Calculations on Au2MgSr2 (C2/m) with r²SCAN yield an occupation n_5d per Au atom of 9.9 and a normalized first moment of the occupied Au 5d projected density of states about EF of -4.83 eV. With r²SCAN, we obtain for SnYbF6 (R-3) an occupation n_5d per Yb atom of 0.7, a normalized first moment of the occupied Yb 5d projected density of states about EF of -7.81 eV, an occupation n_4f per Yb atom of 13.6, a normalized first moment of the occupied Yb 4f projected density of states about EF of -0.54 eV, an occupation n_5s per Sn atom of 0.7 and a normalized first moment of the occupied Sn 5s projected density of states about EF of -9.58 eV. Calculations on Ba3Mo2O18P4 (P-1) with r2SCAN+U yield an occupation n_5p per Ba atom of 6.0, a DOS-weighted average of E − E_VBM over occupied Ba 5p states of -11.22 eV, an occupation n_4d per Mo atom of 3.5, a DOS-weighted average of E − E_VBM over occupied Mo 4d states of -4.65 eV, an occupation n_3p per P atom of 1.0 and a DOS-weighted average of E − E_VBM over occupied P 3p states of -5.78 eV. Calculations on SrLaGa3 (Cmcm) with r²SCAN yield an occupation n_4p per Ga atom of 2.4 and a normalized first moment of the occupied Ga 4p projected density of states about EF of -1.90 eV. Calculations on Ga2YLa (Fm-3m) with r²SCAN yield an occupation n_5d per La atom of 2.4, a normalized first moment of the occupied La 5d projected density of states about EF of -2.23 eV, an occupation n_4f per La atom of 0.2, a normalized first moment of the occupied La 4f projected density of states about EF of -1.08 eV, an occupation n_4d per Y atom of 1.9 and a normalized first moment of the occupied Y 4d projected density of states about EF of -1.95 eV. Calculations on YLi3S3 (R-3) with r²SCAN yield an occupation n_4d per Y atom of 1.8, an occupation n_3p per S atom of 5.1 and a DOS-weighted average of E − E_VBM over occupied S 3p states of -1.49 eV. With r2SCAN+rVV10, we obtain for YLa2CaAs4 (P2/m) an occupation n_5d per La atom of 2.0, an occupation n_4f per La atom of 0.2, a normalized first moment of the occupied La 4f projected density of states about EF of -0.76 eV, an occupation n_4d per Y atom of 1.9, an occupation n_4s per As atom of 1.6 and a normalized first moment of the occupied As 4s projected density of states about EF of -9.27 eV. Calculations on Cr3CoN (Cmcm) with r²SCAN yield an occupation n_3d per Cr atom of 4.9, a normalized first moment of the occupied Cr 3d projected density of states about EF of -2.27 eV, an occupation n_3d per Co atom of 7.8, a normalized first moment of the occupied Co 3d projected density of states about EF of -2.24 eV, an occupation n_2p per N atom of 4.2 and a normalized first moment of the occupied N 2p projected density of states about EF of -5.83 eV.